Simulation summary

MACE-MPA-0 (machine-learned potential) predicts that ZrTiCu in P4/nmm, #129 has an elastic constant C44 of 52.59 GPa, a Poisson's ratio (Hill average) of 0.334, a longitudinal speed of sound in a polycrystal of 4.869 km/s, a transverse speed of sound in a polycrystal of 2.431 km/s and an elastic Debye temperature of 313.1 K.
MACE-MPA-0 (machine-learned potential) gives NaCd2AlS4 in I-42m an elastic constant C44 of 25.91 GPa, a Poisson's ratio (Hill average) of 0.344, a longitudinal speed of sound in a polycrystal of 4.224 km/s, a transverse speed of sound in a polycrystal of 2.059 km/s and an elastic Debye temperature of 236.4 K.
SevenNet-l3i5 (machine-learned potential) gives Zr3ON in R-3 an elastic constant C44 of 75.22 GPa, a Poisson's ratio (Hill average) of 0.347, a longitudinal speed of sound in a polycrystal of 6.673 km/s, a transverse speed of sound in a polycrystal of 3.226 km/s and an elastic Debye temperature of 444.3 K.
PET-OMat-S (machine-learned potential) predicts that AuIrS₂ in R3̄m, #166 has an elastic constant C44 of 19.00 GPa, a Poisson's ratio (Hill average) of 0.359, a longitudinal speed of sound in a polycrystal of 4.093 km/s, a transverse speed of sound in a polycrystal of 1.921 km/s and an elastic Debye temperature of 238.6 K.
PET-OMAD-S (machine-learned potential) predicts that B2CS in I-42d has an elastic constant C44 of 244.8 GPa, a Poisson's ratio (Hill average) of 0.122, a longitudinal speed of sound in a polycrystal of 12.66 km/s, a transverse speed of sound in a polycrystal of 8.312 km/s and an elastic Debye temperature of 1318 K.
PBEsol predicts that K₂NaAs in F4̄3m, #216 has an elastic constant C44 of 8.98 GPa, a Poisson's ratio (Hill average) of 0.317, a longitudinal speed of sound in a polycrystal of 3.349 km/s, a transverse speed of sound in a polycrystal of 1.734 km/s and an elastic Debye temperature of 189.7 K.
SevenNet-l3i5 (machine-learned potential) predicts that Li₂BaSiO₄ in I4̄2m, #121 has an elastic constant C44 of 29.13 GPa, a Poisson's ratio (Hill average) of 0.309, a longitudinal speed of sound in a polycrystal of 5.612 km/s, a transverse speed of sound in a polycrystal of 2.951 km/s and an elastic Debye temperature of 419.8 K.
PBEsol predicts that SrSn₃S₄ in R3̄m, #166 has an elastic constant C44 of 48.88 GPa, a Poisson's ratio (Hill average) of 0.272, a longitudinal speed of sound in a polycrystal of 4.599 km/s, a transverse speed of sound in a polycrystal of 2.576 km/s and an elastic Debye temperature of 293.1 K.
EAM (force field) gives CoNi2Cu in R-3m an elastic constant C44 of 64.12 GPa, a Poisson's ratio (Hill average) of 0.299, a longitudinal speed of sound in a polycrystal of 5.402 km/s, a transverse speed of sound in a polycrystal of 2.892 km/s and an elastic Debye temperature of 430.1 K.
PET-OMAD-S (machine-learned potential) gives CdPbAs₂ in P4̄m2, #115 an elastic constant C44 of 24.35 GPa, a Poisson's ratio (Hill average) of 0.334, a longitudinal speed of sound in a polycrystal of 3.257 km/s, a transverse speed of sound in a polycrystal of 1.625 km/s and an elastic Debye temperature of 175.8 K.
PET-OMat-S (machine-learned potential) gives Ti4Ru3In in P4/mmm an elastic constant C44 of 73.25 GPa, a Poisson's ratio (Hill average) of 0.328, a longitudinal speed of sound in a polycrystal of 5.572 km/s, a transverse speed of sound in a polycrystal of 2.817 km/s and an elastic Debye temperature of 375.8 K.
SevenNet-0 (machine-learned potential) gives ZrTi3B2S2 in P3m1 an elastic constant C44 of 100.5 GPa, a Poisson's ratio (Hill average) of 0.314, a longitudinal speed of sound in a polycrystal of 7.334 km/s, a transverse speed of sound in a polycrystal of 3.818 km/s and an elastic Debye temperature of 527.8 K.
PET-OMat-S+D3(BJ) (machine-learned potential) predicts that Rb₄SeTe in R3̄m, #166 has an elastic constant C44 of 6.53 GPa, a Poisson's ratio (Hill average) of 0.317, a longitudinal speed of sound in a polycrystal of 2.576 km/s, a transverse speed of sound in a polycrystal of 1.335 km/s and an elastic Debye temperature of 123.8 K.
PET-OMat-S (machine-learned potential) gives Li6S2Se in I4/mmm an elastic constant C44 of 29.43 GPa, a Poisson's ratio (Hill average) of 0.192, a longitudinal speed of sound in a polycrystal of 6.062 km/s, a transverse speed of sound in a polycrystal of 3.742 km/s and an elastic Debye temperature of 485.1 K.
MACE-MPA-0 (machine-learned potential) predicts that Cs₂NbOF₅ in I4mm, #107 has an elastic constant C44 of 3.86 GPa, a Poisson's ratio (Hill average) of 0.377, a longitudinal speed of sound in a polycrystal of 2.090 km/s, a transverse speed of sound in a polycrystal of 0.928 km/s and an elastic Debye temperature of 108.8 K.
LDA gives Ti₂MoAu in Fm3̄m, #225 an elastic constant C44 of 72.73 GPa, a Poisson's ratio (Hill average) of 0.350, a longitudinal speed of sound in a polycrystal of 5.190 km/s, a transverse speed of sound in a polycrystal of 2.490 km/s and an elastic Debye temperature of 336.3 K.
PET-OMAD-S (machine-learned potential) gives InGaPAs in P3m1, #156 an elastic constant C44 of 26.90 GPa, a Poisson's ratio (Hill average) of 0.281, a Vickers hardness (empirical estimate) of 4.833 GPa, a longitudinal speed of sound in a polycrystal of 4.582 km/s, a transverse speed of sound in a polycrystal of 2.528 km/s and an elastic Debye temperature of 290.5 K.
MACE-MPA-0 (machine-learned potential) predicts that Ba₃Lu₂O₆ in I4/mmm, #139 has an elastic constant C44 of 32.71 GPa, a Poisson's ratio (Hill average) of 0.339, a longitudinal speed of sound in a polycrystal of 4.259 km/s, a transverse speed of sound in a polycrystal of 2.102 km/s and an elastic Debye temperature of 265.9 K.
PET-OMat-S (machine-learned potential) predicts that Zn₂GeSiN₄ in I4̄2m, #121 has an elastic constant C44 of 131.6 GPa, a Poisson's ratio (Hill average) of 0.255, a longitudinal speed of sound in a polycrystal of 7.681 km/s, a transverse speed of sound in a polycrystal of 4.407 km/s and an elastic Debye temperature of 654.3 K.
MACE-MPA-0 (machine-learned potential) predicts that PbGe9 in R3m has an elastic constant C44 of 25.65 GPa, a Poisson's ratio (Hill average) of 0.292, a longitudinal speed of sound in a polycrystal of 4.251 km/s, a transverse speed of sound in a polycrystal of 2.303 km/s and an elastic Debye temperature of 261.8 K.
PET-OMat-S (machine-learned potential) gives LuTl2InCl6 in R3 an elastic constant C44 of 5.52 GPa, a Poisson's ratio (Hill average) of 0.372, a longitudinal speed of sound in a polycrystal of 2.135 km/s, a transverse speed of sound in a polycrystal of 0.964 km/s and an elastic Debye temperature of 99.37 K.
PET-MAD-S 1.6 (machine-learned potential) predicts that BaCaPt₂N₂ in P4̄m2, #115 has an elastic constant C44 of 29.56 GPa, a Poisson's ratio (Hill average) of 0.325, a longitudinal speed of sound in a polycrystal of 4.332 km/s, a transverse speed of sound in a polycrystal of 2.207 km/s and an elastic Debye temperature of 276.5 K.
PET-MAD-S 1.6+D3(BJ) (machine-learned potential) gives HgMg₃S₄ in R3m, #160 an elastic constant C44 of 16.14 GPa, a Poisson's ratio (Hill average) of 0.363, a longitudinal speed of sound in a polycrystal of 4.801 km/s, a transverse speed of sound in a polycrystal of 2.227 km/s and an elastic Debye temperature of 261.9 K.
MACE-MPA-0 (machine-learned potential) predicts that Sc₂HfAg in P4/mmm, #123 has an elastic constant C44 of 50.24 GPa, a Poisson's ratio (Hill average) of 0.284, a longitudinal speed of sound in a polycrystal of 4.130 km/s, a transverse speed of sound in a polycrystal of 2.267 km/s and an elastic Debye temperature of 269.9 K.